Computed values

## A15 SnV3, +1% biaxial strain in the (001) plane
DFT (r2SCAN) results
density of states within about 0.2 eV of the Fermi level: 1.278 states/eV per atom

## CoGeW (space group P3112, #151)
LAK results
density of states within about 0.2 eV of the Fermi level: 0.746 states/eV per atom

## C5Ta3Ti2 (space group C2/m, #12)
DFT (r2SCAN) results
density of states within about 0.2 eV of the Fermi level: 0.289 states/eV per atom

## Al5CuNbTi (space group P4/mmm, #123)
DFT (r2SCAN) results
density of states within about 0.2 eV of the Fermi level: 0.675 states/eV per atom

## Cd3In3Y2 (space group P-6m2, #187), on the lattice of Mg3Y2In3
DFT (PBEsol) results
density of states within about 0.2 eV of the Fermi level: 0.568 states/eV per atom

## Cu2AuIn (space group F-43m)
SCAN results
density of states within about 0.2 eV of the Fermi level: 0.256 states/eV per atom
mean Fermi velocity: 13.17 10⁵ m/s

## S2Se2SnTa, isolated sheet, +0.8% biaxial strain in its plane
DFT (PBE) results
density of states within about 0.2 eV of the Fermi level: 0.404 states/eV per atom
energy relative to the unstrained cell: 0.827 meV/atom
mean in-plane stress, positive in tension: 0.497 N/m

## Al5Co4Ni (space group P4/m, #83), -2.4% biaxial strain in the (001) plane
DFT (PBEsol) results
density of states within about 0.2 eV of the Fermi level: 0.570 states/eV per atom
spin polarisation near the Fermi level: 8.37 %
largest spin moment on one atom: 0.127 μB
energy relative to the unstrained cell: 8.034 meV/atom
mean in-plane stress, positive in tension: -4.067 GPa

## Co2NiPt (space group P4/mmm, #123)
RPBE results
density of states within about 0.2 eV of the Fermi level: 1.102 states/eV per atom
mean Fermi velocity: 3.132 10⁵ m/s
spin polarisation near the Fermi level: -70.06 %
shear modulus (Hill average): 97.62 GPa
Young's modulus (Hill average): 251.2 GPa
elastic constant C11: 272.4 GPa

## Si3Sn (space group R3m, #160), on the lattice of GeSi3
DFT (PBE) results
density of states within about 0.2 eV of the Fermi level: 0.070 states/eV per atom

## CuNi2Sn (space group R3m, #160), -1% biaxial strain in the (0001) plane
DFT (PBEsol) results
density of states within about 0.2 eV of the Fermi level: 0.463 states/eV per atom
energy relative to the unstrained cell: 2.538 meV/atom
mean in-plane stress, positive in tension: -3.251 GPa

## NbVN2 (space group P4/mmm)
PW91 results
density of states within about 0.2 eV of the Fermi level: 0.719 states/eV per atom
mean Fermi velocity: 4.760 10⁵ m/s